Computed values

TiHf₃O₈ in I-42m; r2SCAN meta-GGA; electron effective mass 2.99 m0
Li₂NaKSe₂ in P4mm; DFT (PBE); electron effective mass 0.26 m0
Ga5Al3N8 in P3m1, -1% uniaxial strain along [1-100]; DFT (PBEsol); electron effective mass 0.23 m0
Ge₅SiP₆ in Cm, +2.4% [100] uniaxial strain; DFT-LDA (remark: doubtful: the gap is so narrow that the bands may be inverted); electron effective mass 0.30 m0
Sn₂CdZnO₆ in R3; DFT (PBE); electron effective mass 0.16 m0
ZrHfGe₂O₈ in P2, [010]–[001] shear strain: +2.25%; r2SCAN meta-GGA; electron effective mass 0.50 m0
HfAl₂PbO₆ in P4/mmm; DFT (PBE); electron effective mass 0.50 m0
CaH4ZnO4, sheet, +0.5% biaxial strain in its plane; rev-vdW-DF2; electron effective mass 0.47 m0